DFT results

diamond cubic silicon in No. 227, defect pair of the lithium interstitial and a silicon vacancy, charge +1, spin 1, about Cs symmetry, nucleus: Si with 3 Si at 2.35 to 2.36 Å, 3.97 Å from the atom with the most spin by DD-PBE0 on HSE06 geometries (remark: rough, as it's sensitive to the k-mesh; the isotropic part lacks core polarization) => isotropic hyperfine interaction with the ²⁹Si nucleus 3.84 MHz, anisotropic ²⁹Si hyperfine constant b (A∥ = a + 2b) 4.97 MHz
β-silicon nitride, defect pair of oxygen at the nitrogen position and magnesium at the silicon position, charge 0, spin 1/2, on the N site with 3 Si at a mean 1.74 Å, about C1 symmetry, nucleus: Si with 4 N at 1.72 to 1.74 Å, 1.74 Å from the atom with the most spin, the lower in isotropic coupling's size of 2 such by PBEsol on HSE06 geometries (remark: the isotropic part lacks core polarization) => isotropic hyperfine interaction with the ²⁹Si nucleus 18.7 MHz, anisotropic ²⁹Si hyperfine constant b (A∥ = a + 2b) 0.41 MHz
4H-silicon carbide, nickel at the silicon position, 4H polytype, charge -2, spin 1, on the hexagonal site of Si, about C3v symmetry, nucleus: Si with 4 C at 1.81 to 1.91 Å, 3.05 Å from the atom with the most spin, mean of 3 alike by r2SCAN on HSE06 geometries (remark: the isotropic part lacks core polarization) => isotropic hyperfine interaction with the ²⁹Si nucleus -8.53 MHz, anisotropic ²⁹Si hyperfine constant b (A∥ = a + 2b) -0.83 MHz
α-quartz silica, defect pair of nitrogen at the oxygen position and germanium at the silicon position, charge +1, spin 1, about C1 symmetry, nucleus: Si with 3 O at 1.58 Å and 1 N at 1.81 Å, 1.81 Å from the atom with the most spin by PBEsol on HSE06 geometries (remark: the isotropic part lacks core polarization) => isotropic hyperfine interaction with the ²⁹Si nucleus 18.9 MHz, anisotropic ²⁹Si hyperfine constant b (A∥ = a + 2b) -0.49 MHz